Calculated properties

According to r2SCAN+U, LiPbCoO4 (Imma) has a magnetization M of 0.0 Bohr magnetons per atom.
According to r2SCAN+rVV10, MnP-type chromium arsenide (spin-paired calculation) has a density of 7.66 g/cm^3, a cohesive energy E_c of 3.46 eV atom⁻¹ and a N(E_F) of 0.752 per eV per atom. Experiment gives CrAs (B31 (MnP type), Pnma) a density of 6.81 g/cm³.
According to DFT-r2SCAN, cubic Sc₆Os₇Al₁₆ (Fm3̄m) has a density of 7.18 g/cm^3, an E_hull (compound itself excluded from the hull) of 3 meV/atom, a cohesive energy E_c of 5.43 eV atom⁻¹ and a N(E_F) of 0.44 per eV per atom.
At the DFT-r2SCAN level, Li at an interstitial site in monoclinic HfZr₅C₆ (C2/m) shows a binding energy of a single interstitial Li atom of -3.14 eV, an intercalation voltage for one added Li atom of -3.14 V, a ΔV on adding one Li atom of 7.7 Å³ and a change in total cell magnetisation on addition of one lithium atom of 0.00 Bohr magnetons.
According to DFT-r2SCAN, the (123) surface plane of orthorhombic Y₃Ni₂Ga₉ (Immm) (remark: on (123), next to Ga and Y, at a higher saddle than the lowest, with the bond at 1.11 Å) has a TS energy for H₂ bond scission calculated with the r2SCAN meta-GGA of 0.06 eV.
According to the study of a defect in HSE06 (with r2SCAN+rVV10's lattice and size correction), Te at an interstitial site in orthorhombic BiSbSe₃ (Pnma) has a HSE06 donor ionization energy of 0.70 eV, a HSE06 acceptor ionisation energy of the defect, measured from the top of the valence band of 1.37 eV and a HSE06 energy separation between the deepest defect level and the nearest band edge of 0.70 eV.
According to DFT-r2SCAN, cubic Mg₃MnNi₂ (Fd3̄m) has a minimum anti-site pair energy of 0.47 eV.
According to DFT-r2SCAN, the (111) surface of Zr5Ga3 (I4/mcm) has a work function Φ of 3.9 eV.
According to G₀W₀@r2SCAN, Zn2SiS4 (I-42m) has a calculated difference between the direct and fundamental G0W0 band gaps without excitonic effects of 0.25 eV.
According to DFT-r2SCAN, the (101) surface plane of tetragonal Zn₈GeSi₇Sb₁₆ (I4̄) (remark: may be polar) has a surface energy σ of 0.7 J/m^2.
At the DFT-r2SCAN level, the (213̄0) surface plane of wurtzite cadmium sulfide shows a surface energy σ of 0.4 J/m^2.
According to DFT-r2SCAN, tetragonal Hf₅NbSi₄ (P4/m) has a V/N of 18 Å3/atom.
According to DFT-r2SCAN, the (102) surface of Zn3BeSe4 (I-42m) has a valence band maximum below the vacuum level of 6.0 eV.
According to DFT-r2SCAN, the (0001) surface plane of rhombohedral ordered In₀.₅Ga₀.₅O (R32) has a valence band maximum below the vacuum level of 4.1 eV.
At the DD-r2SCANH with spin-orbit coupling level, trigonal PbTiTeO₆ (P312) shows a calculated energy band gap of 3.5 eV.
At the DFT-r2SCAN level, Cu6MgO8 (Fm-3m) (remark: the magnetic order is undecided) shows a largest atom-resolved magnetic moment of 0.46 Bohr magnetons, a net magnetization of 0.13 T, a modulus of the electron spin polarization P(E_F) of 64 % and a FM stabilisation energy against the most favourable competing order of -12 meV per magnetic atom.